DFT results

| Compound | Space group | Case | Functional | Result |
|---|---|---|---|---|
| ordered InTe0.75Se0.25 | P2/c | (1 1 1) surface | r2SCAN+rVV10 | E_surf 0.4 J/m2 |
| ordered YSb0.25As0.75 | Pm-3m | - | r2SCAN+rVV10 | calculated band-gap energy 0.0 eV |